Computed values

EAM (force field) run on L10 AgPd (space group P4/mmm) finished: transverse sound velocity v_t of the polycrystalline aggregate = 1.875 km s⁻¹, elastic Debye temperature θ_D = 251.4 K
PET-OMat-S (machine-learned potential) run on TiVSiGe (space group Cm) finished: transverse sound velocity v_t of the polycrystalline aggregate = 3.247 km s⁻¹, elastic Debye temperature θ_D = 440.6 K
PET-OMat-S (machine-learned potential) run on ZnHg8S3Te6 (space group P31m) finished: transverse sound velocity v_t of the polycrystalline aggregate = 1.400 km s⁻¹, elastic Debye temperature θ_D = 146.3 K
DFT-r2SCAN run on NiPtAs4 (space group P21/c) finished: transverse sound velocity v_t of the polycrystalline aggregate = 3.114 km s⁻¹, elastic Debye temperature θ_D = 399.4 K
DFT-PBEsol run on In3Al2P5 (space group R3m) finished: transverse sound velocity v_t of the polycrystalline aggregate = 3.049 km s⁻¹, elastic Debye temperature θ_D = 354.2 K
PET-OMAD-S (machine-learned potential) run on CaCu4Pt (space group P-6m2, no. 187) finished: transverse sound velocity v_t of the polycrystalline aggregate = 2.351 km s⁻¹, elastic Debye temperature θ_D = 316.6 K
PET-MAD-S 1.6+D3(BJ) (machine-learned potential) run on HfZr3Si4S4 (space group I4mm, no. 107) finished: transverse sound velocity v_t of the polycrystalline aggregate = 3.909 km s⁻¹, elastic Debye temperature θ_D = 504.2 K
DFT-PBEsol run on Ti2SnGeO8 (space group Immm, no. 71) finished: transverse sound velocity v_t of the polycrystalline aggregate = 4.391 km s⁻¹, elastic Debye temperature θ_D = 663.9 K